First-principles data

Cs₂KRhCl₆ (space group Fm3̄m) was studied in TASK, where its conduction-band effective mass equals 1.50 mₑ.
Within DFT (PBEsol), GaAl4P5 (space group I-4m2) (remark: doubtful) is found to have a conduction-band effective mass of 0.33 mₑ.